Calculated properties

Formula & Symmetry & Case & Method & Result \\
\hline
Li2Si4O9 & Ccc2 & - & r²SCAN & density 2.44 g/cm³; energy above competing phases 6 meV/atom; cohesive energy 6.06 eV/atom \\
Nb5Ge4 & P1 & - & r²SCAN & net magnetic moment 0.00 μB per atom \\
AuCu2PS4 & I-42m & (101) surface plane & r2SCAN+rVV10 & surface energy 0.38 J/m² \\
BiScO4 & P2/c & - & HSE & volume 12.5 Å³ per atom \\
CoTc2MoTi2 & P-3m1 & - & r²SCAN & formation energy -0.36 eV per atom \\
Sc8Te7I & P-6m2 & - & a learned potential, on a structure that the potential relaxed and DFT didn't & volume by a learned potential, on a structure that it relaxed and DFT didn't 24.91 Å³ per atom; formation energy by a learned potential, on a structure that it relaxed and DFT didn't -1.216 eV per atom; energy above rivals by a learned potential, on a structure that it relaxed and DFT didn't 57 meV per atom \\
V3AlSr8O16 & C2/m & - & r2SCAN+U & formation energy -3.07 eV per atom \\
NaSiSe2 & P-1 & - & derived from HSE06, and from the study of doping limits (r2SCAN+rVV10, against HSE06's band edges) & span between the two doping limits 1.69 eV \\
Zr2SiAs & P63/mmc & - & r²SCAN & formation energy -0.98 eV per atom \\
AlFe6Te3 & Cmcm & - & r²SCAN & volume 19.6 Å³ per atom \\
Ru2PtGa4 & I4/mmm & - & r²SCAN & density 11.45 g/cm³; energy above competing phases 69 meV/atom; cohesive energy 4.67 eV/atom; states at Fermi level 0.30 per eV per atom \\
MAB phase AlMo2B2 & Cmmm & - & GGA-PBEsol & calculated band gap 0.00 eV \\
CuNbS2 & R3m & - & optB86b-vdW & formation energy -0.90 eV per atom \\
C8O15S & R3 & (01-12) surface plane & r2SCAN+rVV10 & surface energy 0.10 J/m² \\
Ga2ZrSe4 & P63/mmc & - & HSE & net magnetic moment 0.00 μB per atom \\
Sr2BiNiO6 & P21/c & - & r²SCAN & volume 12.8 Å³ per atom \\